Computed values

Si(100)-2×1 with the dangling bond of every dimer atom saturated by one Cl, etch step Cl2(g) → Cl (held as an anion, near the surface but with no covalent bond to it) + Cl (on the site's own Si and its neighbour Si), with the surface's Si-Si parted (the first reaction of Cl2 near the Si-Ge back bond of (*Ge)(*Si)(*SiCl)SiCl; Ge in place of one of the site's Si neighbours), 1.18 nm² surface cell by HSE06-D3(BJ)//r²SCAN+rVV10 with a ωB97M-V cluster correction (remark: not checked against measurements) → energy change on adsorption of the intact reactant (negative if bound) -0.16 eV, energy of reaction (infinitely separated reactants to product) 0.11 eV
hydroxylated (101) surface of α-cristobalite SiO$_2$, 4.9 OH nm⁻², all single silanols, reaction O-WCl4* + ZnEt2 → O-WEtCl3* + ZnEtCl (ligand swap with a co-reactant; following O-H* + WCl5 → O-WCl4* + HCl; the grafted W is bonded to one O and one OH of the surface), 1.63 nm² surface cell by r²SCAN+rVV10 (remark: not checked against measurements) → energy of adsorption before reaction, with negative values for bound states -0.80 eV, energy of the separated products relative to the separated reactants -0.64 eV, energy of the separated products relative to the separated reactants, at the best site found -0.72 eV, reaction energy to the adsorbed product state, referenced to the separated reactants, before desorption -1.54 eV, desorption energy of the gas-phase product 0.90 eV
AlN(10$\bar{1}$0) surface with one NH$_2$ bonded to each topmost Al atom and one H to each topmost N atom, reaction N-H* + Ti(NMe2)4 → N-Ti(NMe2)3* + HNMe2 (first ligand exchange), 0.93 nm² supercell by RPBE//r²SCAN+rVV10 (remark: not checked against measurements) → energy change on reactant adsorption (adsorbed minus separated) 0.64 eV, E(separated products) − E(separated reactants) at the best site found 0.75 eV
clean Ge(001)-2×1, reaction SbH3(g) → SbH2* + H* (dissociative adsorption; SbH2 goes to the Ge atom and H to the Sn atom) at the two atoms of one dimer (bare Ge and bare Sn), 2.56 nm² cell by rev-vdW-DF2//r²SCAN+rVV10 (remark: not checked against measurements) → energy of adsorption before reaction, with negative values for bound states -0.65 eV, E$_{rxn}$ (product vs. separated reactants) -1.24 eV
hydrogen-covered InN(0001), reaction GaCl(g) + H* → GaHCl* (insertion in a surface bond) at a surface In atom, three out of four top-layer atoms carry H, 1.30 nm² simulation cell by r²SCAN+rVV10 (remark: not checked against measurements) → energy of adsorption before reaction, with negative values for bound states -1.84 eV, E$_{rxn}$ (product vs. separated reactants) -2.05 eV
uncovered monoclinic WO$_3$ (001), etch step SF4(g) → F (on 1 W) + SF3 (on 1 O) (SF4 breaking its S-F bond), 1.08 nm² surface cell by rev-vdW-DF2//r²SCAN+rVV10 (remark: not checked against measurements) → energy of adsorption before the reaction step (negative if bound) -0.76 eV, product energy with respect to the separated reactants -0.16 eV
otherwise H-covered Ge(001)-2×1, reaction GeH3CH3(g) → GeH2CH3* + H* (dissociative adsorption) at the two atoms of one dimer (bare Ge and bare Ge), 2.56 nm² cell by HSE06-D3(BJ)//r²SCAN+rVV10 with a ωB97M-V cluster correction (remark: not checked against measurements) → energy of adsorption before reaction, with negative values for bound states -0.60 eV, E$_{rxn}$ (product vs. separated reactants) -1.99 eV
otherwise clean (10$\bar{1}$0)-oriented GaN surface, reaction H2O(g) + Cl* → OH* + HCl(g) (exchange with a surface group; the molecule's H atom bonds to the surface group's Cl atom, and the rest of the molecule stays on the surface) at a surface Ga atom, H adsorbed on a neighbouring N atom, 1.32 nm² slab cell by HSE06-D3(BJ)//r²SCAN+rVV10 (remark: not checked against measurements) → energy of adsorption before reaction, with negative values for bound states -1.66 eV, energy of the separated products relative to the separated reactants 1.21 eV
pristine (1$\bar{1}$02) facet of α-Al$_2$O$_3$, etch step CH2F2(g) → CH2F (on 1 Al and 1 O) + F (on 1 Al) (CH2F2 breaking its C-F bond), 1.22 nm² surface cell by HSE06-D3(BJ)//r²SCAN+rVV10 (remark: not checked against measurements) → energy change on adsorption of the intact reactant (negative if bound) -0.79 eV, energy of reaction (infinitely separated reactants to product) -1.86 eV
pristine Re(0001) surface, reaction SiH2Cl2 → SiH2Cl* + Cl* (dissociative adsorption), 1.05 nm² surface cell by rev-vdW-DF2//r²SCAN+rVV10 (remark: not checked against measurements) → energy of adsorption before reaction, with negative values for bound states -2.54 eV, E$_{rxn}$ (product vs. separated reactants) -3.05 eV
amorphous HfO$_2$ at zero adsorbate coverage, etch step SF6(g) → F (on 1 Hf) + SF5 (on 1 Hf and 1 O) (SF6 breaking its S-F bond), 1.19 nm² surface cell by RPBE//r²SCAN+rVV10 (remark: not checked against measurements; one patch of a glass that a learned potential made) → energy of adsorption before the reaction step (negative if bound) 0.36 eV, product energy with respect to the separated reactants -0.55 eV, E$_{product}$ − E$_{reactants}$ for the same dissociation (reactants separated, product the lowest in energy found and possibly bonded otherwise than written) -1.21 eV
CuCl(110), ligand transfer Cl* + Sn(acac)2 → acac* + SnCl(acac), which hands acac to a top Cu atom (originally bonded to 3 Cl), 1.60 nm² cell by rev-vdW-DF2//r²SCAN+rVV10 (remark: not checked against measurements; the whole slab distorted, so it may not be the real surface) → energy of adsorption before the reaction step (negative if bound) -1.01 eV, reaction energy to the adsorbed products, referenced to the separated reactants, excluding desorption -0.35 eV, ΔE (separated reactants → separated products, most stable surface structure found) 0.24 eV
Ge(001)-(2×1):H surface, apart from the reacting sites, reaction SiH2Cl2(g) → SiH2Cl* + Cl* (dissociative adsorption; SiH2Cl goes to the Ge atom and Cl to the B atom) at the two atoms of one dimer (bare Ge and bare B), 2.56 nm² surface cell by HSE06-D3(BJ)//r²SCAN+rVV10 with a ωB97M-V cluster correction (remark: not checked against measurements) → energy of adsorption before reaction, with negative values for bound states -0.50 eV
Si$_{0.5}$Ge$_{0.5}$(100)-(2×1), with one F on each dimer atom, etch step (*Ge)2(*SiF)GeF + F2(g) → (*Ge)(*SiF)GeF2 + *GeF (F2 breaking the Ge-Ge back bond), 1.22 nm² surface cell by RPBE//r²SCAN+rVV10 (remark: not checked against measurements; one random arrangement of the alloy) → energy of adsorption before the reaction step (negative if bound) 0.18 eV
LaF3(0001), ligand transfer F* + SiBr(CH3)3 → Br* + SiF(CH3)3, which hands Br to a top La atom (originally bonded to 9 F), 1.33 nm² cell by HSE06-D3(BJ)//r²SCAN+rVV10 (remark: not checked against measurements) → energy of adsorption before the reaction step (negative if bound) -0.74 eV, ΔE (separated reactants → separated products) -0.73 eV, reaction energy to the adsorbed products, referenced to the separated reactants, excluding desorption -0.50 eV
β-Ga$_2$O$_3$(010) without adsorbates, reaction H2O → OH* + H* (dissociative adsorption), 1.37 nm² surface cell by ωB97M-V//r²SCAN+rVV10 (remark: not checked against measurements) → energy of adsorption before reaction, with negative values for bound states -1.65 eV, E$_{rxn}$ (product vs. separated reactants) -1.79 eV, reaction energy relative to the separated reactants, product at the best site found -2.70 eV
β-phase Si$_3$N$_4$ (0001) surface functionalized with OH at 6.0 groups/nm² and NH at 6.0 groups/nm², etch step (*N)2(*NH)SiF + HF(g) → (*N)(*NH)SiF2 + *NH (HF breaking the Si-N back bond (to *N), with a neighbouring group of the surface as the proton's relay), 1.50 nm² surface cell by r²SCAN+rVV10 (remark: not checked against measurements; the surface is metastable, as it has a lower form) → energy change on adsorption of the intact reactant (negative if bound) -0.63 eV, energy of reaction (infinitely separated reactants to product) 0.10 eV, reaction energy at the most favourable site found (product relative to separated reactants) -0.28 eV
bare anatase TiO$_2$ (001) slab, etch step CHF3(g) → CF2 (near the surface, with no covalent bond to it) + F (on 1 Ti) + H (on 1 O), with the surface's Ti-O parted (CHF3 breaking its C-F bond), 1.28 nm² surface cell by RPBE//r²SCAN+rVV10 (remark: not checked against measurements; the surface is metastable, as it has a lower form) → energy of adsorption before the reaction step (negative if bound) 0.09 eV, product energy with respect to the separated reactants 0.43 eV
clean (110) surface of GaAs, reaction MeOH → OMe* + H* (dissociative adsorption), 1.35 nm² surface cell by HSE06-D3(BJ)//r²SCAN+rVV10 (remark: not checked against measurements) → energy of adsorption before reaction, with negative values for bound states -0.99 eV, E$_{rxn}$ (product vs. separated reactants) 0.03 eV, reaction energy relative to the separated reactants, product at the best site found -0.48 eV
4H-SiC(0001), with one H on each top Si atom, reaction Si-H* + InMe3 → Si-InMe2* + CH4 (ligand exchange on a hydrogen-ended surface), 0.98 nm² cell by HSE06-D3(BJ)//r²SCAN+rVV10 (remark: not checked against measurements; on the hexagonally stacked one of this polytype's two terraces) → energy change on reactant adsorption (adsorbed minus separated) -0.59 eV, reaction energy with reactants and products at infinite separation -1.14 eV, ΔE$_{rxn}$ from separated reactants to products still adsorbed on the surface -1.31 eV, E$_{des}$ of the gas-phase product 0.17 eV
bare InAs(110) surface, reaction SbH3(g) → SbH2* + H* (dissociative adsorption; SbH2 goes to the In atom and H to the As atom) at two bonded surface atoms (bare In and bare As), 1.57 nm² surface cell by HSE06-D3(BJ)//r²SCAN+rVV10 (remark: not checked against measurements) → energy of adsorption before reaction, with negative values for bound states -0.81 eV, E$_{rxn}$ (product vs. separated reactants) -0.80 eV, reaction energy relative to the separated reactants, product at the best site found -1.16 eV
fluorinated wurtzite ZnO (10$\bar{1}$0) surface with an F coverage of 11.9 nm⁻², ligand transfer F* + CH3COCl → Cl* + CH3COF, which hands Cl to a top Zn atom (originally bonded to 4 F and 1 O), 1.34 nm² surface cell by r²SCAN+rVV10 (remark: not checked against measurements; other bonds change too; the surface is metastable, as it has a lower form) → energy of adsorption before the reaction step (negative if bound) -0.80 eV
five-coordinate site of α-AlF$_3$(01$\bar{1}$2), ligand transfer F* + TiCl4 → Cl* + TiFCl3, which hands Cl to a top Al atom (originally bonded to 5 F; already with 1 Cl in place of as many F), 1.92 nm² surface cell by r²SCAN+rVV10 (remark: not checked against measurements) → energy of adsorption before the reaction step (negative if bound) -1.64 eV
amorphous InGaZnO4 with 6.9 OH per nm², reaction O-H* + ZrCp(NMe2)3 → O-Zr(C5H5)(NMe2)2* + HNMe2 (first ligand exchange), 1.16 nm² cell by HSE06-D3(BJ)//r²SCAN+rVV10 (remark: not checked against measurements; one patch of a glass that a learned potential made) → energy change on reactant adsorption (adsorbed minus separated) -2.55 eV, reaction energy with reactants and products at infinite separation -1.66 eV, E(separated products) − E(separated reactants) at the best site found -2.59 eV, ΔE$_{rxn}$ from separated reactants to products still adsorbed on the surface -2.03 eV, E$_{des}$ of the gas-phase product 0.37 eV